Computed values

With PET-OMAD-S (machine-learned potential), we obtain for ordered Hf0.25Zr0.75P in P-6m2 a formation energy of -1.45 eV per atom.
As measured, AgAlSe2 (chalcopyrite, I-42d) has a band gap of 2.55 eV. With r2SCAN0, we obtain for silver aluminum diselenide in P42/m a calculated smallest direct gap of 4.582 eV.
As measured, TaS2 (P63/mmc) has a = 3.332, c = 23.62 Å (4Hb). As measured, TaS2 (hexagonal) has a density of 6.86 g/cm³ (298 K). Calculations on 4Hb-tantalum(IV) sulfide in P63/mmc with r2SCAN+D3(BJ) yield a lattice constant a of 3.342 Å, a lattice constant c of 23.80 Å, a density of 7.069 g/cm³, a mean distance to the nearest neighbour of 2.465 Å, a shortest distance from S to its first shell of neighbours of 2.460 Å and a longest distance from S to its first shell of neighbours of 2.471 Å.
With MACE-MPA-0 (machine-learned potential), we obtain for MnCo3Pd in Imm2 a lowest optical phonon at the zone centre (negative if imaginary) of 94.93 cm⁻¹.
Calculations on C2H7N3O2 in P-1 (P = 3 GPa) with HSE06+D3(BJ) (remark: without LO-TO splitting) yield a highest zone-center phonon frequency of 3344 cm⁻¹.
Calculations on CoPt2PdSi4 in Pm with PET-OMat-S (machine-learned potential) yield a formation energy of -0.59 eV per atom.
With PET-MAD-S 1.6 (machine-learned potential), we obtain for ordered Hg0.5Cd0.5Se0.5Te0.5 in P3m1 (+2.4% [1-100] uniaxial strain, lateral dimensions fixed) an energy relative to the unstrained cell of 3.106 meV/atom and a uniaxial stress, positive in tension of 1.315 GPa.
Calculations on Ca2ZrPdO6 in Fm-3m (at the lattice parameters of Ba2ZrPdO6) with CAM-B3LYP yield a calculated band gap of 5.97 eV.
With DD-RSH-CAM, we obtain for CaZnPH in P63mc a calculated smallest direct gap of 3.084 eV.
With EAM (force field), we obtain for Pt3Cu3Al2 in Pmmm (remark: doubtful: it relaxed to a cell whose proportions differ from the given one's by over 8%) a lowest optical phonon at the zone centre (negative if imaginary) of 77.76 cm⁻¹.
With DD-r2SCANH, we obtain for C28H20N2O4 in C2/c (P = 3 GPa) a calculated band gap of 1.99 eV.
Calculations on V4C2SnPb in P-6m2 with LDA yield a calculated band gap of 0.00 eV.